First-principles data

Within r2SCAN+rVV10, the (001) surface plane of Y-Ni-Sn compound YNi4Sn6 (space group I-42m, tetragonal) (9.3 Å thick film) is found to have a vacuum work function of 4.66 eV.
The (001) surface plane of Co-Pt compound CoPt2 (space group I4_1/amd, tetragonal) (17.2 Å thick film) was studied in hybrid DFT (HSE06), where its vacuum work function equals 5.03 eV.
Within DFT (r2SCAN), the (001) surface of ScFe4P2 (space group P42/mnm) (3.5 Å film) is found to have a vacuum work function of 3.97 eV.
Within r2SCAN+D3(BJ), the (10-11) surface of 4H-Ag (space group P63/mmc) (11.4 Å film) is found to have a vacuum work function of 4.33 eV. Measurements on Ag (phase not stated) find a work function of 4.26 eV (polycrystal, not well substantiated, photoelectric).
Within DFT (PBEsol), the (110) surface plane of Sc3Se2S2 (space group C2/m, monoclinic) (7.0 Å thick film) is found to have a vacuum work function of 4.11 eV.
Within DFT (PBEsol), the (110) surface plane of Ag-Cu compound AgCu7 (space group P4/mmm, tetragonal) (9.2 Å thick film) is found to have a vacuum work function of 4.55 eV.
Within DFT (r2SCAN), the (010) surface plane of Nb3As2P (space group Imm2, orthorhombic) (15.2 Å thick film) is found to have a vacuum work function of 4.68 eV.
Within vdW-DF-cx, Bi substituting for Te (site 1 of 3) in a sheet of Pt4S2Se3Te3 (1 in 6) (remark: doubtful) is found to have a vacuum work function of 4.60 eV.
The (100) surface plane of Cr-Al compound Cr3Al4 (space group I4/mmm, tetragonal) (6.0 Å thick film) was studied in AM05 (remark: doubtful: the cells may be in different spin or electronic states, so their differences needn't come from the stated change), where its vacuum work function equals 3.74 eV.
Within DFT (r2SCAN), the (010) surface of La2Cu2O5 (space group Pbam) (20.8 Å film) is found to have a vacuum work function of 4.03 eV.
Within hybrid DFT (HSE06), the (010) surface plane of Sr-Au-Ga compound Sr3Au2Ga4 (space group C2/m, monoclinic) (9.0 Å thick film) is found to have a vacuum work function of 3.27 eV.
The (110) surface of Sc3MnNi2 (space group P4/mmm) (4.4 Å film) was studied in DFT (PBEsol), where its vacuum work function equals 3.30 eV.
The (100) surface plane of Sc5AsTe5 (space group C2/m, monoclinic) (12.0 Å thick film) was studied in DFT (r2SCAN), where its vacuum work function equals 3.93 eV.
Within hybrid DFT (HSE06), the (11-20) surface of PdNi5 (space group P-6m2) (3.8 Å film) is found to have a vacuum work function of 4.27 eV.
The (0001) surface plane of Mg-Ir-Cu compound Mg4IrCu2 (space group R-3m, rhombohedral) (14.1 Å thick film) was studied in DFT (PBEsol), where its vacuum work function equals 3.40 eV.
Within DFT (PBEsol), the (10-10) surface plane of Sc-Ir-Ga compound Sc3IrGa5 (space group P-62m, hexagonal) (17.1 Å thick film) is found to have a vacuum work function of 3.72 eV.
The (110) surface plane of HfTiNbSi6 (hafnium titanium niobium silicide) (space group Imm2, orthorhombic) (4.6 Å thick film) was studied in DFT (r2SCAN), where its vacuum work function equals 4.00 eV.
The (001) surface plane of La-Ni-Cu compound LaNiCu2 (space group P-1, triclinic) (6.0 Å thick film) was studied in hybrid DFT (HSE06), where its vacuum work function equals 3.92 eV.
The (001) surface plane of La-Pd-Ni-Cu compound La2PdNiCu (space group P2_1/m, monoclinic) (14.0 Å thick film) was studied in hybrid DFT (HSE06), where its vacuum work function equals 3.24 eV.
The (001) surface plane of Pd-Cu-In compound Pd7Cu4In (space group P-1, triclinic) (19.8 Å thick film) was studied in DFT (r2SCAN), where its vacuum work function equals 4.89 eV.
The (110) surface plane of ordered CoGa0.75Al0.25 (space group P4/mmm, tetragonal) (4.0 Å thick film) was studied in PBEsol+SOC, where its vacuum work function equals 4.78 eV.
Within MVS, the (110) surface plane of Hf-Pd compound Hf4Pd (space group I4/mmm, tetragonal) (6.8 Å thick film) is found to have a vacuum work function of 3.95 eV.
The (001) surface of ScFe4Si2 (space group P42/mnm) (3.7 Å film) was studied in DFT (r2SCAN) (remark: doubtful), where its vacuum work function equals 4.77 eV.
A slab cut parallel to the (10-10) plane of Au-Pd-In-Sn compound AuPd2InSn2 (roughly 12 angstroms thick, using the ordered phase's crystallographic axes, outermost tin atoms replaced by bismuth) was studied in hybrid DFT (HSE06), where its vacuum work function equals 4.15 eV.